With r2SCAN-D4/SMD//B3LYP-D4 with no outer waters, we obtain for the aqueous-phase ligand exchange [Ni(H2O)6]²⁺ + SO4²⁻ → [Ni(SO4)(H2O)5] + H2O (ligand, in any protonation state: sulfate) (remark: the same calculation in ωB97M-V/SMD missed its lab check; the method's mean absolute error on like measurements is 8.8 log units) a log10 of the binding constant at 25 °C of 12.4.
Calculations on the aqueous equilibrium [Fe(H2O)6]³⁺ + C2H3N3 ⇌ [Fe(C2H3N3)(H2O)5]³⁺ + H2O (ligand, in any protonation state: 1,2,3-triazole) with r2SCAN-D4/SMD//B3LYP-D4 with 12 explicit outer waters (remark: the same calculation in ωB97M-V/SMD missed its lab check; the method's mean absolute error on like measurements is 1.9 log units) yield a log10 of the binding constant at 25 °C of -1.7.
Calculations on [Cu(H2O)4]⁺(aq) + C2F3O2⁻(aq) ⇌ [Cu(C2F3O2)(H2O)3](aq) + H2O (ligand, in any protonation state: trifluoroacetate) with DLPNO-CCSD(T)/CBS//B3LYP-D4 plus ωB97M-V/SMD solvation with no outer waters (remark: the same calculation in ωB97M-V/SMD missed its lab check; the method's mean absolute error on like measurements is 9.5 log units) yield a log10 of the binding constant at 25 °C of 1.4.
Calculations on the aqueous equilibrium [Fe(C2O4)2(H2O)2]⁻ + C2O4²⁻ ⇌ [Fe(C2O4)3]³⁻ + 2 H2O (ligand, in any protonation state: oxalate) with PBE0-D3(BJ)/SMD//B3LYP-D4 with 12 explicit outer waters (remark: the same calculation in ωB97M-V/SMD missed its lab check; the method's mean absolute error on like measurements is 2.2 log units) yield a log10 of the binding constant at 25 °C of 4.1.